Calculated properties

1. pentatitanium trisilicide [No. 193], oxygen trapped by the silicon vacancy, nearest neighbors of O: 3 Ti: r²SCAN shortest oxygen-titanium distance 1.97 Å, off-centre distance of oxygen from the closest ideal silicon site (vacated) 1.04 Å